Simulation summary

[r²SCAN, with HSE06's ε∞] MnZr15O32 (P1): ω_max(Γ) with LO–TO splitting = 796 1/cm